Calculated properties

With HSE06 hybrid DFT, we obtain for chlorine incorporated in place of oxygen in a low-density amorphous InGaZnO4 network (mass density 4.75 g/cm³) (O site originally coordinated by three Zn at 1.95, 2.00 and 2.05 Å and one In at 2.06 Å) (remark: a learned potential made the glass; not checked against measurements; one site in one model; includes a lasting rearrangement of the glass) a reaction energy of filling the O vacancy (negative if favourable) (from ½Cl2, charge 0 when empty and +1 when filled, Fermi level at the conduction band minimum) of -1.81 eV and a reaction energy of filling the O vacancy (negative if favourable) (from ½Cl2, charge +2 when empty and +1 when filled, Fermi level at the conduction band minimum) of -2.14 eV.